[r2SCAN molecular dynamics] originally bare monoclinic HfO2(-111) to which HF has been added at 0.8 per nm², recoil ejection of Hf from the surface, kick along the outward normal to the Hf atom, which has 6 Hf-O and 1 Hf-F bonds to the surface and lies 1.71 Å below the highest atom, 1.31 nm² cell at 0 K, one trajectory after a recoil of 25.3 eV, the departing fragment being the kicked atoms with any ligands that hung on them, less any that have broken away: force opposing the fragment's departure at 10.3 fs = 6.38 eV/Å, force opposing the fragment's departure at 20.8 fs = 7.98 eV/Å, force opposing the fragment's departure at 32.8 fs = 8.16 eV/Å, force opposing the fragment's departure at 44.8 fs = 8.92 eV/Å, force opposing the fragment's departure at 61.3 fs = 8.53 eV/Å, force opposing the fragment's departure at 81.92 fs = 6.28 eV/Å